DFT results

Formula & Symmetry & System & Method & Remark & Result \\
\hline
N_O defect in a-Ga-Zn-O (Ga/Zn = 5/1) & - & at EF = E_CBM, against ½N2 and ½O2 & HSE06 hybrid DFT & a learned potential made the glass; not checked against measurements, and a related check on crystals missed & SD of E_form over sites (charge state +1) 0.47 eV; SD of E_form over sites (charge state -1) 0.22 eV \\
monoclinic Ga2O3 & - & Vac_Ga–Ca_Ga center, on the 4-fold O-coordinated Ga site (mean Ga–O 1.84 Å) and the 6-fold O-coordinated Ga site (mean Ga–O 2.00 Å), magnetic moment 2 μB in the +2 charge state and 1 μB in the +1 state, metastable configuration for charges +2 and +1 & HSE06 hybrid DFT & one charge is never the lowest (negative U); the same atoms are lower as another defect; may be a broken-symmetry spin state; such energies were too low in their lab check & classical (Franck-Condon) emission energy for radiative electron capture at charge +2 2.64 eV \\
gas-phase abstraction W((CH3)3CN)2(N(CH3)2)2 + CH3 → W((CH3)3CN)2(CH3NCH2)(N(CH3)2) + CH4 & - & - & r2SCAN-D4//ωB97X-D3(BJ) & the same calculation in ωB97M-V missed its lab check on activation energies & enthalpy of the doublet transition state relative to the separated reactants at 298 K 15.2 kJ mol⁻¹ \\
GaAs(110) clean surface & - & neutral Si atom on As's site, surface cell area 1.35 nm² & RPBE//r2SCAN+rVV10 & r2SCAN+rVV10 missed its lab check & energy change on moving the atom from the sixth layer to the top layer 0.33 eV; segregation energy from the sixth atomic layer to the second atomic layer, negative if favourable 0.02 eV; segregation energy from the 6th to the 3rd atomic layer, negative if favorable 0.04 eV; E_seg, 6th → 4th layer (negative if favorable) 0.00 eV \\
Cl-covered Ta(110) (4.9 Cl atoms per nm² on the terrace) & - & etch step *TaCl2 + *Cl → TaCl3(g) (the Ta is an adatom, and takes Cl from the terrace), surface unit cell of 1.23 nm² & RPBE//r2SCAN+rVV10 & not checked against measurements & reaction energy to the separated products 3.14 eV; reaction energy with the product kept adsorbed in its lowest-energy geometry found 0.53 eV; negative of the adsorption energy of the gaseous product in its most stable adsorbed form found 2.60 eV \\
intact Si–O bond near the amorphous Y2O3/amorphous SiO2 interface & - & 0.7 Å into the amorphous SiO2 from interface 1, total charge 0, reaction: among the atoms of Si-O + a free H atom, a step that breaks Y-O, Y-O and Si-O and forms Y-O, Y-O, Y-O and O-H & HISS & one path at one site in one model; an end point may not be fully relaxed; may include a change elsewhere in the stack; not checked against measurements & reaction energy, ΔE -0.58 eV \\
C at the Σ5 (001) twist grain boundary in fcc Ir & - & interstitial, 1.35 solute atoms per nm² & r2SCAN meta-GGA & - & minimum C–Ir separation 1.93 angstrom; QTAIM (Bader) atomic charge of the C solute -0.52 e; increase in normal expansion over the pure, solute-free grain boundary 0.06 angstrom \\
CH3CH2I(a) → C2H5(a) + I(a) on the Mo(110) surface with a preadsorbed chlorine density of 8.9 atoms/nm² & - & 1.12 nm² surface supercell & RPBE//rev-vdW-DF2 & the barrier may be too high, as the path starts above the reactants' lowest state; the saddle is mainly another motion than the bond's breaking; it binds differently on the clean surface & transition-state energy relative to that on the clean surface, both referenced to the gas phase 3.12 eV \\
Pbcn SnO2 (110) slab model (α-PbO2 prototype, 4 cation layers, no substrate) & - & top and bottom surfaces each with 2 HF added per 39 Å², Miller indices of the 4.7 × 5.7 × 5.2 Å cell & r2SCAN+rVV10 & not checked against measurements & bond length averaged over cation layer 1 as counted from each of the two surfaces 2.052 angstrom; bond length averaged over cation layer 2 as counted from each of the two surfaces 2.063 angstrom \\
rock salt-type ZnS:Mg (8.33% of cations) & - & cell and ions relaxed to zero stress, single Zn44Mg4S48 SQS cell & HSE06 on r2SCAN+rVV10 geometries & the same calculation in r2SCAN+rVV10 missed its lab check & energy above the wurtzite phase 572.0 meV per formula unit \\
sapphire (Al2O3) & - & Y_Al–Cl_O center, charge 0, spin 1/2, about C1 symmetry, nucleus: Y with 8 O at 2.09 to 3.07 Å and 1 Cl at 2.44 Å, part of the defect and with the most spin & DD-PBE0 on HSE06 geometries & this charge is never the stable one & Voronoi spin population of the atom 0.513 electrons \\
γ-InSe (R3m) with Cl on 6.25% of the Se sites (1.1×10²¹ cm⁻³) & - & bulk layered crystal, periodic array of neutral dopants, site beside 3 In (in its layer's upper half, along z), at the undoped r2SCAN+rVV10 lattice, no spin-orbit coupling & LAK on r2SCAN+rVV10 geometries & the same calculation in HSE06 missed its lab check & free-carrier optical mass for light polarised along c (rigid-band host, equal electron concentration) 0.414 m0; m_opt,⊥c (undoped host, RBA, matched electron concentration) 0.417 m0 \\
cubic GaAs & - & Vac_As–Ga_As center, charge 0, spin 1/2, about C1 symmetry, nucleus: Ga with 3 As at 2.47 to 2.50 Å and 1 Ga at 2.58 Å, 2.58 Å from the atom with the most spin & DD-PBE0 on HSE06 geometries & the isotropic part lacks core polarization & ⁶⁹Ga isotropic hyperfine coupling 437 MHz; b(⁶⁹Ga) (axial hf term, A∥ = a + 2b) 29.9 MHz \\
α-quartz SiO2 & - & Sn_Si–Ga_Si center, ground-state configuration in each charge state & HSE06 hybrid DFT & the pair may not be bound; the supercell may bias an open shell's anisotropy; not checked against measurements & ε(0/-1) − E_VBM at ΔV/V = -1.5% (hydrostatic) 1.562 eV; ε(0/-1) − E_VBM at ΔV/V = +1.5% (hydrostatic) 1.533 eV; defect level E(0/-1) − Ev, (001) biaxial strain of -2% 1.601 eV; defect level E(0/-1) − Ev, (001) biaxial strain of +2% 1.488 eV; ε(0/-1) − E_VBM for the lowest-energy orientation under [100] uniaxial stress at -1% strain 1.550 eV; ε(0/-1) − E_VBM for the lowest-energy orientation under [100] uniaxial stress at +1% strain 1.516 eV \\
perovskite SrZrO3 with 1 Mg substituting for Zr and 1 O vacancy per 8 formula units & - & stress-free P1 cell, most stable ordering found, pseudocubic frame with a ≤ b ≤ c & GGA-PBEsol & not checked against measurements; includes local shifts around the defects & average Zr polar off-centering along a 0.014 angstrom; average polar displacement of Zr along b 0.040 angstrom; average polar displacement of Zr along c 0.007 angstrom \\
non-crystalline In-Zn oxide of metal composition In:Zn = 5:1 & - & O atom (bonded to 4 In at 2.11 to 2.19 Å), defect-free quenched configuration #3 & r2SCAN with semicore states & such values missed their lab check; a learned potential made the glass; the sign means little, as η is near 1 & ¹⁷O NMR quadrupolar coupling parameter C_Q 1.23 MHz \\
VN & Fm-3m & in tension along [111], other stresses relaxed & r2SCAN meta-GGA & in r2SCAN the structure is unstable, or nearly so, even before it's strained & V-N bond length (most elongated bond of this type) under a tensile strain of 0% 2.050 angstrom; V-N bond length (most elongated bond of this type) under a tensile strain of 1% 2.052 angstrom; V-N bond length (most elongated bond of this type) under a tensile strain of 2.5% 2.057 angstrom; V-N bond length (most elongated bond of this type) under a tensile strain of 5% 2.064 angstrom; V-N bond length (most elongated bond of this type) under a tensile strain of 7.5% 2.071 angstrom; V-N bond length (most elongated bond of this type) under a tensile strain of 10% 2.079 angstrom \\
β-Si3N4(0001) slab carrying 6.0 OH and 6.0 NH per square nanometer & - & one impact of a neutral 25 eV Ar atom, perpendicular incidence, aimed 0.1 Å off the highest Si atom, path 0.96 Å from O (1.2 Å above the top) and 1.84 Å from H (1.1 Å above the top), substrate at 0 K & r2SCAN molecular dynamics & not checked against measurements; one trajectory, not a mean & angle between the outgoing direction of the reflected Ar and the surface normal 15 °; total scattering angle of reflected Ar with respect to the incident beam direction 165 ° \\
amorphous In-Ga-Zn oxide (In:Ga:Zn = 1:4:1) & - & O atom (bonded to 2 Ga and 1 Zn; 3.16 Å from the defect) at interstitial H (charge -1; as H on metal; nearest metals Zn at 1.6 Å, Ga at 1.8 Å, Ga at 2.4 Å, Ga at 2.8 Å and Ga at 2.9 Å) & r2SCAN meta-GGA & such values missed their lab check; a learned potential made the glass; usually not the lowest form at this charge; includes a lasting rearrangement of the glass & ¹⁷O NMR quadrupolar coupling parameter C_Q 4.68 MHz; electric field gradient asymmetry parameter 0.86 \\
otherwise H-terminated InN(0001)-(2×2) with N adatoms & - & reaction C2H5* → C2H5(g) (desorption of a radical) at a surface N adatom, neighbouring In capped by H, 1.30 nm² simulation cell & HSE06-D3(BJ)//r2SCAN+rVV10 & not checked against measurements & E_des 4.01 eV \\
H3PO4-assisted hydrolysis of the Si–N bond in the silicon nitride cluster model SiF3-NHSiF3 in aqueous solution & - & with 3 extra explicit water molecules and 1 M etchant, via an associative route & PBE0-D3(BJ)/SMD//B3LYP-D4 & this method missed its lab check; the change with temperature is unreliable; ωB97M-V's Si-N barriers are far below those from measured etch rates & per-bond log10 TST rate (rate in s⁻¹) for 1 M etchant at T = 80 °C 5.7; per-bond log10 TST rate (rate in s⁻¹) for 1 M etchant at T = 160 °C 5.0 \\
monoclinic HfO2 & P21/c & Ca on Hf's site next to W on Hf's site, charge -2, spin 1, about C1 symmetry, nucleus: Hf with 7 O at 2.05 to 2.23 Å, 3.41 Å from the atom with the most spin & DD-PBE0 on HSE06 geometries & - & Voronoi spin population of the atom 0.003 electrons \\
InGaZnO4 & P2/m & Hf on In's site next to a vacancy of Ga, with its cations ordered, on the In site with 6 O neighbours at a mean 2.19 Å, net spin 2 μB at charge 0 and 1 μB at charge -1 & DD-r2SCAN + one-dimensional multiphonon theory with HSE06 coupling & one charge is never the lowest (negative U); from an extrapolated curve; such values missed their lab check badly, and real capture can be far faster & direct nonradiative multiphonon electron capture cross section at T = 300 K, initial charge state 0 4.5e-18 cm² \\
bare W(110) & - & Si atom (bonded to 4 W of the surface) of reacted SiH2 (split into Si (on W) and 2 × H (on W)), coverage 0.88 per nm² & r2SCAN ΔSCF on r2SCAN+rVV10 geometries & not checked against measurements; other products may be lower & XPS chemical shift of Si 2p3/2 vs. Si bonded to 2 H in SiH2(g) (adsorbate-free surface work function added) -5.26 eV; silicon 2p3/2 chemical shift (initial-state part, relative to silicon bonded to 2 H in SiH2 vapour, after adding the work function of the surface without adsorbates) -0.41 eV; final-state (FS) term of the Si 2p3/2 CLS (ref. Si bound to 2 H in SiH2 gas, adsorbate-free surface WF added) -4.85 eV \\